Calculated properties

- Mg2Cd3STe4 (space group #44): revTPSS computed band gap 1.15 eV
- Pb6Se5Te (space group #12), (010) surface plane, 19.6 Å film: HSE06 computed band gap 0.76 eV
- BaPdO3 (space group C2/m): HSE06 computed band gap 3.19 eV
- Ca3N2 (space group #164), (11-20) surface plane, 7.7 Å film: HSEsol computed band gap 1.33 eV [experiment: bulk Ca3N2 (α, anti-bixbyite, Ia-3): band gap 1.55 eV]